Calculated properties

Compound, Case, Method, Reacting Si-H distance at the transition state [Å], Reacting Si-W distance at the transition state [Å], Reacting H-W distance at the transition state [Å]
bare tungsten(110), "reaction SiH3(NiPr2) → SiH2(NiPr2)* + H* (SiH3(NiPr2) = (diisopropylamino)silane) at a full inhibitor layer of aniline (bound by aniline → C6H6N* + ½ H2; 2.7 per nm²), less one molecule per cell,, supercell area of 1.48 nm²", r²SCAN+rVV10, 1.90, 2.60, 2.35